First-principles data

crystal & symmetry & method & result \\
\hline
pyrochlore lutetium stannate & - & DFT-r2SCAN & rms displacement along one axis at 0 K (Lu) 0.033 Å; rms displacement along one axis at 0 K (Sn) 0.028 Å; rms displacement along one axis at 0 K (O) 0.055 Å \\
AlGaCu$_2$Se$_4$ & I$\bar{4}$, No. 82 & HSE06+SOC & undoped conductivity over relaxation time (900 K) 9.7e-05 ×10¹⁸ per Ω m s \\